First-principles data

1. tetragonal Ag₂MgSnS₄ [I4̄], silver vacancy defect (VAg), on the 2c site with fractional coordinates (0, 0.5, 0.25): r2SCAN with HSE06 band edges (remark: further charges may be stable) acceptor ionization energy (0/-1) 0.20 eV, (0/-1) defect level below the bottom of the conduction band 1.73 eV
2. hexagonal Bi(BF₄)₃ [P6₃/m], lead dopant on a bismuth site (PbBi): r2SCAN with HSE06 band edges (+1/0) defect level above the top of the valence band 1.88 eV, donor ionization energy (+1/0) 6.08 eV, acceptor ionization energy (0/-1) 1.93 eV, (0/-1) defect level below the bottom of the conduction band 6.03 eV
3. monoclinic CdZn₂Te₃ [Cc], tellurium on the cadmium site (TeCd): HSE06 hybrid DFT (-1/-2) defect level above the top of the valence band 1.50 eV, (-1/-2) defect level below the bottom of the conduction band 0.51 eV
4. Pb2ZrTiO6 [R3m], interstitial Co: HSE06 hybrid DFT (remark: further charges may be stable) (+4/+3) defect level above the top of the valence band 0.17 eV, (+4/+3) defect level below the bottom of the conduction band 3.72 eV, (+3/+2) defect level above the top of the valence band 1.24 eV, (+3/+2) defect level below the bottom of the conduction band 2.66 eV, (+2/+1) defect level above the top of the valence band 2.47 eV, (+2/+1) defect level below the bottom of the conduction band 1.43 eV
5. AgMgAsO4 [I-4], Ag vacancy: r2SCAN with HSE06 band edges (remark: further charges may be stable) acceptor ionization energy (0/-1) 1.75 eV, (0/-1) defect level below the bottom of the conduction band 1.77 eV
6. monoclinic SrBiO₃, oxygen vacancy defect (VO), atomic position 4e: 0.23, 0.69, 0.45: r2SCAN with HSE06 band edges (remark: further charges may be stable) (+2/0) defect level above the top of the valence band 0.56 eV, (+2/0) defect level below the bottom of the conduction band 0.64 eV, (0/-2) defect level above the top of the valence band 1.15 eV, (0/-2) defect level below the bottom of the conduction band 0.04 eV
7. orthorhombic MgCd₂S₃ [Imm2], hydrogen in an interstitial position (Hᵢ): HSE06 hybrid DFT (+1/-1) defect level above the top of the valence band 2.29 eV, (+1/-1) defect level below the bottom of the conduction band 0.49 eV
8. orthorhombic ScInS₃ [Cmc2₁], indium vacancy defect (VIn): r2SCAN+rVV10 with HSE06 band edges (+3/+2) defect level above the top of the valence band 0.10 eV, (+3/+2) defect level below the bottom of the conduction band 2.58 eV, (+2/+1) defect level above the top of the valence band 0.20 eV, (+2/+1) defect level below the bottom of the conduction band 2.47 eV, (+1/-1) defect level above the top of the valence band 1.04 eV, (+1/-1) defect level below the bottom of the conduction band 1.63 eV